{"formula": "Cu6TaVSe8", "sg": "P-4m2", "xc": "r2SCAN meta-GGA", "formation energy [eV/atom]": -0.6}
{"formula": "CaPd3Bi2", "sg": "C2/m", "xc": "r2SCAN meta-GGA", "formation energy [eV/atom]": -0.5}
{"formula": "LiTlPaSe3", "sg": "P21/m", "xc": "r²SCAN+rVV10", "formation energy [eV/atom]": -1.3}
{"formula": "Rb3FeF6", "sg": "Fm-3m", "xc": "r²SCAN+U", "formation energy [eV/atom]": -2.9}
{"formula": "Mg5Pd6Si", "sg": "Cmmm", "xc": "r2SCAN meta-GGA", "formation energy [eV/atom]": -0.7}
{"formula": "La12Co6Ag", "sg": "Im-3", "xc": "r2SCAN meta-GGA", "formation energy [eV/atom]": 0.0}
{"formula": "Li2UMoO6", "sg": "P1", "xc": "r²SCAN+U", "formation energy [eV/atom]": -2.6}
{"formula": "CoFeCm2O6", "sg": "P21/c", "xc": "r²SCAN+U", "formation energy [eV/atom]": -2.6}
{"formula": "Li2CeNpS4", "sg": "P2/m", "xc": "r2SCAN meta-GGA", "formation energy [eV/atom]": -2.0}
{"formula": "NbW4Mo3", "sg": "Pmmm", "xc": "r2SCAN meta-GGA", "formation energy [eV/atom]": 0.0}
{"formula": "Pt3In7", "sg": "Im-3m", "xc": "r2SCAN meta-GGA", "formation energy [eV/atom]": -0.5}
{"formula": "AgC3O2N4H3", "sg": "P-1", "xc": "r²SCAN+rVV10", "formation energy [eV/atom]": -0.2}